compound	symmetry	case	functional	remark	largest spin moment on one atom [μB]	measured
AlCr$_2$VO$_6$	#146	biaxial ε$_∥$ = -1%, (0001) plane	HSEsol	not the ground state	2.483	-
MnLaKO$_3$	#12	-	DFT-r2SCAN	-	4.310	-
FeCo3Zn4O8	Cm	-	PBE+U	-	3.710	-
Li4Co3OF8	Cm	-	r2SCAN+rVV10	-	2.626	-
BaMnO3	P63mc	-0.75% biaxial strain in the (0001) plane	WC	-	2.690	unstrained BaMnO3 (hexagonal, P63/mmc): ordered moment 3 μB (for Mn, 1.8 K)
V$_2$SrNaF$_{11}$	#87	-	DFT-r2SCAN	-	1.020	-
FeI$_2$	-	two-dimensional crystal	DFT-HSE06	-	3.555	-
CrPdAsO$_4$	#15	-	DFT-r2SCAN	-	3.690	-